DFT results

With DFT (LDA), we obtain for a neutral Au-on-Cs antisite in Cs2AuMnBr6 [I4/mmm] (30-atom cell) a net spin magnetic moment per cell of 11.99 μ_B and a largest local spin magnetic moment μ_spin of 3.784 μ_B.
With DFT-PBEsol, we obtain for a neutral Sc vacancy in ScZn2SbO6 [R3] (40-atom cell) a net spin magnetic moment per cell of 3 μ_B and a largest local spin magnetic moment μ_spin of 0.252 μ_B.